Computed values

Co$_2$AsTe$_2$, two-dimensional (2D) nanosheet, parallel-stacked bilayer, Te on top of Te by HISS+SOC => calculated band gap 0.0 eV
MoWN2 (P-6m2), 3 + 3 superlattice by MGGAC => calculated band gap 0.0 eV